Computed values

GeMo2O7 [P2_1] | r²SCAN+rVV10 (remark: the magnetic order is undecided) | maximum atomic magnetic moment μ_max 0.15 μ_B | μ_0M_s 0.01 T | absolute value of the spin polarization at EF 11 % | ferromagnetic stabilization energy relative to the lowest competing magnetic order 1 meV per magnetic atom
Fe16Al4Ge3O32 [P1] | r²SCAN (remark: the magnetic order is undecided) | magnetization M 0.5 μ_B/atom
SrRu2Si [P21/m] | r²SCAN | maximum atomic magnetic moment μ_max 0.16 μ_B | μ_0M_s 0.00 T | absolute value of the spin polarization at EF 0.00 % | ferromagnetic stabilization energy relative to the lowest competing magnetic order -25 meV per magnetic atom
Li(CF4)3(PF6) [P-1] | r²SCAN+rVV10 | bulk elastic modulus 7 GPa